Calculated properties

formula; symmetry; theory; result
Au2Sr; Imma; PBEsol + SOC; "electron–phonon mass-enhancement parameter λ 0.24; relative contribution of the three lowest phonon branches to λ 27 %; superconducting transition temperature 0.00 K; superconducting critical temperature Tc (anisotropic calculation) 0.00 K; Sommerfeld constant γ including the electron-phonon factor (1 + λ) 2.8 mJ/(K² mol of formula units); density of states at the Fermi level for both spins 0.32 per eV per atom"
PtSmP; P-6m2; r2SCAN; "electron–phonon mass-enhancement parameter λ 0.43; relative contribution of the three lowest phonon branches to λ 39 %; Tc (superconducting, no 4f moments) 0.42 K; superconducting transition temperature from an anisotropic calculation without 4f moments 0.75 K; superconducting transition temperature from the McMillan equation without 4f moments 0.49 K; superconducting Tc^AD with 4f magnetism ignored 0.50 K"
ZnCa; Cmcm; r2SCAN; "electron–phonon mass-enhancement parameter λ 0.41; relative contribution of the three lowest phonon branches to λ 44 %; superconducting transition temperature 0.23 K; superconducting critical temperature Tc (anisotropic calculation) 0.25 K; McMillan superconducting critical temperature 0.27 K; Allen-Dynes superconducting critical temperature 0.28 K"
Y3SiTe2; Immm; PBEsol + SOC; "electron–phonon mass-enhancement parameter λ 0.24; relative contribution of the three lowest phonon branches to λ 20 %; superconducting transition temperature 0.00 K; superconducting critical temperature Tc (anisotropic calculation) 0.00 K; Sommerfeld constant γ including the electron-phonon factor (1 + λ) 5.9 mJ/(K² mol of formula units); density of states at the Fermi level for both spins 0.34 per eV per atom"
RuThSi3; I4mm; PBEsol + SOC; "electron–phonon mass-enhancement parameter λ 0.38; relative contribution of the three lowest phonon branches to λ 21 %; superconducting transition temperature 0.24 K; superconducting critical temperature Tc (anisotropic calculation) 0.25 K; McMillan superconducting critical temperature 0.29 K; Allen-Dynes superconducting critical temperature 0.29 K"
HfTi2O; Cmmm; r2SCAN; "electron–phonon mass-enhancement parameter λ 0.29; relative contribution of the three lowest phonon branches to λ 31 %; superconducting transition temperature 0.00 K; superconducting critical temperature Tc (anisotropic calculation) 0.10 K; Sommerfeld constant γ including the electron-phonon factor (1 + λ) 5.9 mJ/(K² mol of formula units); density of states at the Fermi level for both spins 0.49 per eV per atom"
IrNdSi3; I4mm; r2SCAN; "electron–phonon mass-enhancement parameter λ 0.44; relative contribution of the three lowest phonon branches to λ 22 %; Tc (superconducting, no 4f moments) 0.71 K; superconducting transition temperature from an anisotropic calculation without 4f moments 0.79 K; superconducting transition temperature from the McMillan equation without 4f moments 0.85 K; superconducting Tc^AD with 4f magnetism ignored 0.87 K"
β-MoB2; -; r2SCAN; "electron–phonon mass-enhancement parameter λ 0.40; relative contribution of the three lowest phonon branches to λ 44 %; superconducting transition temperature 0.64 K; superconducting critical temperature Tc (anisotropic calculation) 0.86 K; McMillan superconducting critical temperature 0.74 K; Allen-Dynes superconducting critical temperature 0.75 K"